Calculated properties

RPBE//r2SCAN+rVV10 predicts that the reaction HF(g) → F(surface) + 1/2 H2(g) on 4H-SiC(11-20) with 7.5 F per nm² adsorbed onto the initially bare surface (1.07 nm² surface cell) (remark: r2SCAN+rVV10 missed its lab check on metals) has an integral reaction energy at this coverage, averaged from zero coverage of -1.37 eV.
HSE06//r2SCAN+rVV10 predicts that the reaction N(surface) + 3 HF(g) → 3 F(surface) + NH3(g) on GaN(0001), with three F for every four top Ga atoms, after replacing 5.7 N per nm² by 3 F each (1.05 nm² surface cell) (remark: not checked against measurements; a rebuilt layer, which a real surface needn't reach; the polar slab has an unscreened field) has an integral reaction energy at this coverage, averaged from zero coverage of -2.05 eV and a mean ΔE$_{rxn}$ from 3.8 nm⁻² up to this coverage of -1.70 eV.